DFT results

Crystal, System, Theory, Remark, Result
amorphous SiO₂ with 4.1×10¹⁴ OH/cm², "reaction O-H* + RuCp2 → O-Ru(C5H5)* + CpH (RuCp2 = bis(cyclopentadienyl)ruthenium) at a full inhibitor layer of (dimethylamino)trimethylsilane (bound by SiMe3(NMe2) + H* → SiC3H9* + C2H7N; 2.8 per nm²), in-plane cell area 1.45 nm², pressure of the gas 10 Pa", transition-state theory on HSE06-D3(BJ)//r2SCAN+rVV10, not checked against measurements; one patch of a glass that a learned potential made; the slab has a lower form; with estimated vibrations, "log10 of the net rate per site in s⁻¹ at 150 °C, ignoring competing reactions -44.7; log10 of the net rate per site in s⁻¹ at 250 °C, ignoring competing reactions -36.3; log10 of the net rate per site in s⁻¹ at 350 °C, ignoring competing reactions -30.6"
bare Ru(0001), "reaction Ta(NMe2)5 → Ta(NMe2)4* + NMe2* (Ta(NMe2)5 = pentakis(dimethylamido)tantalum) at a full inhibitor layer of (dimethylamino)trimethylsilane (bound by SiMe3(NMe2) → SiC5H14N* + ½ H2; 1.9 per nm²), 1.57 nm² cell, gas at 10 Pa", transition-state theory on r2SCAN+rVV10, "not checked against measurements; a product has no bond to the surface, and might desorb; the inhibitors move aside, over an unknown barrier; the product can fall back, so it assumes a further step that takes 1 s; with estimated vibrations", "log10 of the net rate per site in s⁻¹ at 150 °C, ignoring competing reactions -28.8; log10 of the net rate per site in s⁻¹ at 250 °C, ignoring competing reactions -24.6; log10 of the net rate per site in s⁻¹ at 350 °C, ignoring competing reactions -22.3"
amorphous HfO2 with 6.7 OH per nm², "reaction O-H* + HfCp2Cl2 → O-Hf(C5H5)Cl2* + CpH (HfCp2Cl2 = dichlorobis(cyclopentadienyl)hafnium) at a full inhibitor layer of acetic acid (bound by AcOH + OH* → C2H3O2* + H2O; 6.7 per nm²), less one molecule per cell,, 1.19 nm² cell, gas at 10 Pa", transition-state theory on HSE06-D3(BJ)//r2SCAN+rVV10, "not checked against measurements; a surface atom is drawn up, over an unknown barrier; from a constrained structure, not a true saddle; one patch of a glass that a learned potential made; the true top may be higher; with estimated vibrations", "log10 of the net rate per site in s⁻¹ at 150 °C, ignoring competing reactions -12.9; log10 of the net rate per site in s⁻¹ at 250 °C, ignoring competing reactions -10.8; log10 of the net rate per site in s⁻¹ at 350 °C, ignoring competing reactions -9.4"
AlN(0001) with θ(NH₂) = 0.75 and θ(NH₃) = 0.25 per top-layer Al atom, "reaction N-H* + HfCp2Cl2 → N-Hf(C5H5)Cl2* + CpH (with that N pulled off the surface, so that the unit has no bond to the surface; HfCp2Cl2 = dichlorobis(cyclopentadienyl)hafnium), in-plane cell area 1.00 nm², pressure of the gas 10 Pa", transition-state theory on ωB97M-V//r2SCAN+rVV10, "r2SCAN+rVV10 missed its lab check on sticking probabilities; a higher saddle may lie on the way; a lower path may exist; a product has no bond to the surface, and might desorb; the polar slab has an unscreened field; with estimated vibrations", "log10 of the net rate per site in s⁻¹ at 150 °C, ignoring competing reactions -29.2; log10 of the net rate per site in s⁻¹ at 250 °C, ignoring competing reactions -23.9; log10 of the net rate per site in s⁻¹ at 350 °C, ignoring competing reactions -20.2; log10 of the net rate per site in s⁻¹ at 450 °C, ignoring competing reactions -17.6"
bare Cu(111), "reaction CoCp2 → C10H9Co* + H* (by C-H scission; CoCp2 = bis(cyclopentadienyl)cobalt), 0.88 nm² cell, gas at 10 Pa", transition-state theory on rev-vdW-DF2//r2SCAN+rVV10, this method missed its lab check on sticking probabilities; assumes that the H is carried off, "log10 of the net rate per site in s⁻¹ at 150 °C, ignoring competing reactions -0.6; log10 of the net rate per site in s⁻¹ at 250 °C, ignoring competing reactions -0.7; log10 of the net rate per site in s⁻¹ at 350 °C, ignoring competing reactions -0.8; log10 of the net rate per site in s⁻¹ at 450 °C, ignoring competing reactions -0.8"
pristine W(110), "reaction MoCp2H2 → MoH(C5H5)2* + H* (MoCp2H2 = bis(cyclopentadienyl)dihydridomolybdenum) at a full inhibitor layer of aniline (bound by aniline → C6H6N* + ½ H2; 2.0 per nm²), less one molecule per cell,, in-plane cell area 1.48 nm², pressure of the gas 10 Pa", transition-state theory on rev-vdW-DF2//r2SCAN+rVV10, not checked against measurements; an unconfirmed saddle; assumes that the H is carried off; with estimated vibrations, "log10 of the net rate per site in s⁻¹ at 150 °C, ignoring competing reactions 4.2; log10 of the net rate per site in s⁻¹ at 250 °C, ignoring competing reactions 4.2; log10 of the net rate per site in s⁻¹ at 350 °C, ignoring competing reactions 4.1"
bare TiN(100), "reaction [C5H4N]* + MoF6 → F* + [C5H4N]MoF5* at a full inhibitor layer of pyridine (bound by pyridine → C5H4N* + ½ H2; 4.5 per nm²), 1.78 nm² cell, gas at 10 Pa", transition-state theory on optB88-vdW//r2SCAN+rVV10, "not checked against measurements; each molecule is taken to wait as the bound ion; from a constrained structure, not a true saddle; in the adsorbed product the ligand only bridges to the surface; its electronic state is in doubt; the adsorbed precursor is ionized, so this holds only at about one per cell; the product can fall back, so it assumes a further step that takes 1 s; the top may be a constrained point on the way into the layer; with estimated vibrations", "log10 of the net rate per site in s⁻¹ at 250 °C, ignoring competing reactions -13.0; log10 of the net rate per site in s⁻¹ at 400 °C, ignoring competing reactions -8.0; log10 of the net rate per site in s⁻¹ at 550 °C, ignoring competing reactions -6.7"
"amorphous WO₃ surface bearing 4.1 OH groups per square nanometer, a model of the native oxide on W metal", "reaction [C4H12NSi]H* + Ru(EtCp)2 → [C4H12NSi]Ru(EtCp)* + EtCpH (Ru(EtCp)2 = bis(ethylcyclopentadienyl)ruthenium) at a full inhibitor layer of bis(dimethylamino)dimethylsilane (bound by SiMe2(NMe2)2 + 2 H* → SiC4H13N* + C2H7N; 2.0 per nm²), in-plane cell area 1.46 nm², pressure of the gas 10 Pa", transition-state theory on ωB97M-V//r2SCAN+rVV10, "not checked against measurements; a structure isn't fully relaxed; from a constrained structure, not a true saddle; one patch of a glass that a learned potential made; the final products' energy is unknown; with estimated vibrations", "log10 of the net rate per site in s⁻¹ at 150 °C, ignoring competing reactions -53.2; log10 of the net rate per site in s⁻¹ at 250 °C, ignoring competing reactions -43.3; log10 of the net rate per site in s⁻¹ at 350 °C, ignoring competing reactions -36.5"
amorphous Al₂O₃ with 7.2×10¹⁴ OH/cm², "reaction O-H* + MoO2Cl2 → O-MoO2Cl* + HCl at a full inhibitor layer of ethanethiol (bound by EtSH + OH* → C2H5S* + H2O; 4.5 per nm²), in-plane cell area 1.11 nm², pressure of the gas 10 Pa", transition-state theory on HSE06-D3(BJ)//r2SCAN+rVV10, not checked against measurements; an unconfirmed saddle; one patch of a glass that a learned potential made; the separated products may be too high; the slab has a lower form; with estimated vibrations, "log10 of the net rate per site in s⁻¹ at 250 °C, ignoring competing reactions -4.9; log10 of the net rate per site in s⁻¹ at 400 °C, ignoring competing reactions -4.2; log10 of the net rate per site in s⁻¹ at 550 °C, ignoring competing reactions -3.7"
pristine C54-TiSi₂(001), "reaction Hf(NEtMe)4 → C12H31HfN4* + H* (by C-H scission, with further changes of bonds; Hf(NEtMe)4 = tetrakis(ethylmethylamido)hafnium), in-plane cell area 1.57 nm², pressure of the gas 10 Pa", transition-state theory on r2SCAN+rVV10, this method missed its lab check on sticking probabilities; assumes that the H is carried off; includes a rearrangement of the surface; other bonds change too; the slab has a lower form, "log10 of the net rate per site in s⁻¹ at 150 °C, ignoring competing reactions -0.3; log10 of the net rate per site in s⁻¹ at 250 °C, ignoring competing reactions 2.0; log10 of the net rate per site in s⁻¹ at 350 °C, ignoring competing reactions 3.4; log10 of the net rate per site in s⁻¹ at 450 °C, ignoring competing reactions 3.9"
amorphous Si₃N₄ with surface densities of 4.3 NH₂ and 4.3 NH per nm², "reaction FC6H4NH2 → C6H5FN* + H* (by N-H scission, opening one of the surface's Si-N bonds), in-plane cell area 1.16 nm², pressure of the gas 10 Pa", transition-state theory on r2SCAN+rVV10, "this method missed its lab check on sticking probabilities; a lower path may exist; its edge-sharing tetrahedra may be unusually reactive; one patch of a glass that a learned potential made; the adsorbed and transition states count from slightly different forms of the surface; the product can fall back, so it assumes a further step that takes 1 s; the slab has a lower form", "log10 of the net rate per site in s⁻¹ at 150 °C, ignoring competing reactions -9.0; log10 of the net rate per site in s⁻¹ at 250 °C, ignoring competing reactions -7.9; log10 of the net rate per site in s⁻¹ at 350 °C, ignoring competing reactions -8.7; log10 of the net rate per site in s⁻¹ at 450 °C, ignoring competing reactions -9.4"
amorphous Ta₂O₅ with 4.7×10¹⁴ OH/cm², "reaction O-H* + RuCpEt(CO)2 → O-RuEt(CO)2* + CpH (RuCpEt(CO)2 = dicarbonyl(cyclopentadienyl)(ethyl)ruthenium), in-plane cell area 1.27 nm², pressure of the gas 10 Pa", transition-state theory on ωB97M-V//r2SCAN+rVV10, r2SCAN+rVV10 missed its lab check on sticking probabilities; one patch of a glass that a learned potential made; the slab has a lower form; with estimated vibrations, "log10 of the net rate per site in s⁻¹ at 150 °C, ignoring competing reactions -11.1; log10 of the net rate per site in s⁻¹ at 250 °C, ignoring competing reactions -8.7; log10 of the net rate per site in s⁻¹ at 350 °C, ignoring competing reactions -7.2; log10 of the net rate per site in s⁻¹ at 450 °C, ignoring competing reactions -6.2"
"amorphous MoO3 with 4.1 OH per nm² (a model of molybdenum's native oxide), carrying the product of O-H* + MoO2Cl2 → O-MoO2Cl* + HCl", "reaction MoO2Cl* + H2 → MoHO2* + HCl, in-plane cell area 1.46 nm², pressure of the gas 10 Pa", transition-state theory on rev-vdW-DF2//r2SCAN+rVV10, "not checked against measurements; an approximate top, which may be no true saddle; one patch of a glass that a learned potential made; the precursor's own reaction is doubtful; with estimated vibrations", "log10 of the net rate per site in s⁻¹ at 150 °C, ignoring competing reactions -12.3; log10 of the net rate per site in s⁻¹ at 250 °C, ignoring competing reactions -9.4; log10 of the net rate per site in s⁻¹ at 350 °C, ignoring competing reactions -7.4; log10 of the net rate per site in s⁻¹ at 450 °C, ignoring competing reactions -6.0"
amorphous TiO₂ with 4.1×10¹⁴ OH/cm², "reaction O-H* + Ru(dmpd)2 → O-Ru(dmpd)* + Hdmpd (Ru(dmpd)2 = bis(2,4-dimethylpentadienyl)ruthenium), in-plane cell area 1.46 nm², pressure of the gas 10 Pa", transition-state theory on HSE06-D3(BJ)//r2SCAN+rVV10, "r2SCAN+rVV10 missed its lab check on sticking probabilities; one patch of a glass that a learned potential made; the product can fall back, so it assumes a further step that takes 1 s", "log10 of the net rate per site in s⁻¹ at 150 °C, ignoring competing reactions -2.2; log10 of the net rate per site in s⁻¹ at 250 °C, ignoring competing reactions 1.5; log10 of the net rate per site in s⁻¹ at 350 °C, ignoring competing reactions 2.3; log10 of the net rate per site in s⁻¹ at 450 °C, ignoring competing reactions 2.3"
"model Ru native oxide: disordered RuO₂ overlayer on Ru(0001), 3.8 OH per nm²", "reaction O-[C3H9Si]* + MoCl5 → O-MoCl4* + [C3H9Si]Cl at a full inhibitor layer of (dimethylamino)trimethylsilane (bound by SiMe3(NMe2) + H* → SiC3H9* + C2H7N; 2.5 per nm²), in-plane cell area 1.57 nm², pressure of the gas 10 Pa", transition-state theory on rev-vdW-DF2//r2SCAN+rVV10, "not checked against measurements; from a constrained structure, not a true saddle; its electronic state is in doubt; one patch of a glass that a learned potential made; other bonds change too; with estimated vibrations", "log10 of the net rate per site in s⁻¹ at 250 °C, ignoring competing reactions -17.3; log10 of the net rate per site in s⁻¹ at 400 °C, ignoring competing reactions -13.9; log10 of the net rate per site in s⁻¹ at 550 °C, ignoring competing reactions -11.7"
"H-capped silicon (100)-(2×1) surface, one H on each atom of the dimers", "reaction [C4H9O3P]H* + MoO2Cl2 → [C4H9O3P]MoO2Cl* + HCl at a full inhibitor layer of butylphosphonic acid (bound by BuPO3H2 + H* → PC4H10O3* + H2; 5.1 per nm²), in-plane cell area 1.18 nm², pressure of the gas 10 Pa", transition-state theory on optB88-vdW//r2SCAN+rVV10, "not checked against measurements; a chelated product may be lower; from a constrained structure, not a true saddle; the products lie above the transition state; with estimated vibrations", "log10 of the net rate per site in s⁻¹ at 250 °C, ignoring competing reactions -12.1; log10 of the net rate per site in s⁻¹ at 400 °C, ignoring competing reactions -9.1; log10 of the net rate per site in s⁻¹ at 550 °C, ignoring competing reactions -7.1"
pristine Mo(110), "reaction C6H13* → C6H12 + H* at a full inhibitor layer of hexanethiol (bound by HexSH → C6H13* + S* + ½ H2; 2.6 per nm²), surface cell area 1.54 nm²", transition-state theory on optB88-vdW//r2SCAN+rVV10, r2SCAN+rVV10 missed its lab check on layers' densities and losses; the loss may only thin the layer, "log10 of the net rate per site in s⁻¹ at 150 °C, ignoring competing reactions 4.5; log10 of the net rate per site in s⁻¹ at 250 °C, ignoring competing reactions 7.2; log10 of the net rate per site in s⁻¹ at 350 °C, ignoring competing reactions 9.0; log10 of the net rate per site in s⁻¹ at 450 °C, ignoring competing reactions 10.3"
Cu2O(100) with 5.6 bridging OH per nm² (a model of copper's native oxide), "reaction [C2H3O2]* + Ru(tmm)(CO)3 → [C2H3O2]Ru(tmm)(CO)2* + CO (Ru(tmm)(CO)3 = tricarbonyl(trimethylenemethane)ruthenium) at a full inhibitor layer of acetic acid (bound by AcOH + OH* → C2H3O2* + H2O; 5.6 per nm²), 1.43 nm² cell, gas at 10 Pa", transition-state theory on r2SCAN+rVV10, not checked against measurements; an unconfirmed saddle; the separated products may be too high; with estimated vibrations, "log10 of the net rate per site in s⁻¹ at 150 °C, ignoring competing reactions -20.0; log10 of the net rate per site in s⁻¹ at 250 °C, ignoring competing reactions -16.4; log10 of the net rate per site in s⁻¹ at 350 °C, ignoring competing reactions -14.0"
hydroxylated m-ZrO₂(1̄11) with 4.5 bridging OH/nm², "reaction Mo(CO)6 → MoC6O6* (in which its C bonds to the surface's O), in-plane cell area 1.33 nm², pressure of the gas 10 Pa", transition-state theory on ωB97M-V//r2SCAN+rVV10, "r2SCAN+rVV10 missed its lab check on sticking probabilities; the product can fall back, so it assumes a further step that takes 1 s; with estimated vibrations", "log10 of the net rate per site in s⁻¹ at 150 °C, ignoring competing reactions -8.8; log10 of the net rate per site in s⁻¹ at 250 °C, ignoring competing reactions -9.7; log10 of the net rate per site in s⁻¹ at 350 °C, ignoring competing reactions -10.3; log10 of the net rate per site in s⁻¹ at 450 °C, ignoring competing reactions -10.8"